{"compound": "hydroxylated bixbyite Y₂O₃(111) surface with 3.1 bridging OH groups per nm²", "system": "surface Y atom (bonded to 5 O, and to S of the adsorbate; 1.5 Å below the adsorbate-free surface's top heavy atom; one of 3 alike) beside the adsorbed product of the step OH* + EtSH → SEt* + H2O, coverage 0.52 per nm²", "method": "r²SCAN on r²SCAN+rVV10 geometries", "remark": "the product may have lower forms", "ground-state Bader charge of Y [e]": 2.18, "atoms-in-molecules (AIM) charge on Y with the core vacancy present and its charge counted [e]": 2.47, "range (max − min) of Y 3d5/2 shifts over like atoms in the initial-state approximation [eV]": 0.14}